Calculations on Cs3SbS3 (P213) (gap: HSE06, wavelength: 589, thickness: 500) with r²SCAN+rVV10 with independent particles and HSE06's gap, at long wavelengths yield an independent-particle birefringence Δn in the long-wavelength limit of 0.000.